Calculated properties

ZnTlCsCl4 (P21/m) by r²SCAN+rVV10 -> principal EFG component V_zz at the Cs site 2.90 ×10²¹ V/m², η_Q(Cs) 0.19, Cs quadrupolar coupling magnitude 0.241 MHz, highest nuclear quadrupole resonance frequency of cesium 0.051 MHz, principal EFG component V_zz at the Tl site 7.77 ×10²¹ V/m², η_Q(Tl) 0.57